compound, space group, case, functional, remark, electron affinity χ [eV], observed
K2IrO4 (potassium iridium oxide), C2/m, "(001) surface plane, 5.8 Å thin film", r2SCAN+D3(BJ), -, 3.03, -
Cu2HgGeSSe3, Cm, "(010) surface, 12.1 Å film", DFT (r2SCAN), -, 4.93, -
ordered MoS0.5Te1.5, Pmn21, "atomically thin sheet, 1-layer slab", DFT-LDA, doubtful, 3.89, -
Li3Ba2NbN4 (lithium barium niobium nitride), C2/c, "(001) surface plane, 9.6 Å thin film", optB88-vdW, -, 1.75, -
GdCuOSe, P4/nmm, "(100) surface plane, 5.8 Å thin film", DFT (PBEsol), -, 3.04, -
Tl2HSBr, -, "film with its surfaces parallel to the (100) planes, thickness: approx. 12 Å, indexing: ordered cell", mTASK, -, 1.41, -
gamma′-GaSe, R-3m, "atomically thin sheet, 3-layer stack", rev-vdW-DF2, -, 4.48, GaSe (phase not stated): electron affinity = 3.35 eV
InSb2S4F, -, "As_Sb (5-fold site) in a sheet, 1 in every 8 substituted", hybrid DFT (HSE06), doubtful, 3.86, -
NpOSe, P4/nmm, "(100) surface plane, 5.7 Å thin film", DFT (r2SCAN), -, 4.65, -
Hf2Ti2SnS10 (hafnium titanium tin sulfide), C2/m, "atomically thin sheet, 2-layer stack", r2SCAN+D3(BJ), -, 5.72, -
K3CrH6 (potassium chromium hydride), Fm-3m, "(110) surface plane, 5.9 Å thin film", DFT (PBEsol), -, 1.36, -
Ba2PI, R-3m, "(11-20) surface, 11.7 Å film", hybrid DFT (HSE06), -, 1.71, -
CaCuBi, Pnma, "(010) surface, 4.6 Å film", DFT (r2SCAN), -, 2.84, -
K2CdSnS4 (potassium cadmium tin sulfide), I-42m, "(001) surface plane, 16.8 Å thin film", vdW-DF-cx, -, 5.48, -
CsK2OsO4 (cesium potassium osmium oxide), I-4m2, "(100) surface plane, 16.0 Å thin film", hybrid DFT (HSE06), -, 3.21, -
BiInO3, Pna21, "(010) surface, 11.3 Å film", hybrid DFT (HSE06), -, 2.59, -